[PBE0-D3(BJ)//ωB97X-D3(BJ)] gas-phase dissociation C5F12 → n-C3F7 + C2F5, parent molecule: perfluoropentane (remark: not checked against measurements): bond strength (BDE, 0 K) = 3.34 eV
[B2GP-PLYP-D3(BJ)//ωB97X-D3(BJ)] the gas-phase dissociation GeF(NH2) → Ge(NH2) + F (remark: not checked against measurements): bond strength (BDE, 0 K) = 5.49 eV